Calculated properties

Q: What does r²SCAN on r²SCAN+rVV10 geometries give for an M-phase (P21/c) HfO<sub>2</sub> (-101) film with 8 layers of metal ions and vacuum on both sides (under +3% biaxial strain, clean surfaces) (remark: not checked against measurements)?
A: The specific surface energy (mean of both faces, relative to the equally strained crystal) is 1.5 J/m², the ΔE vs. unstrained bulk m-phase (P21/c) is 487.6 meV per cation, the energy of the equally strained parent crystal relative to the unstrained bulk monoclinic (P21/c) phase is 67.8 meV per cation and the absolute value of the vacuum-level discontinuity across the film is 0.00 eV.

Task: estimate the r²SCAN+rVV10 result for a free-standing Hf<sub>0.5</sub>Zr<sub>0.5</sub>O<sub>2</sub> slab (parent phase: tetragonal P42/nmc, orientation: (101), cation layers: 5) (indexed with a = 3.6 Å, b = 3.6 Å, c = 5.2 Å, alternating Hf/Zr layers, coverage of 6 H<sub>2</sub>O per 45 Å² surface cell on each side) (remark: this method missed its lab check).
Answer: specific surface energy (mean of both faces, relative to the crystal and free H2O at 0 K) -0.9 J/m² and adsorption energy per H<sub>2</sub>O relative to the bare film (negative if favorable) -1.113 eV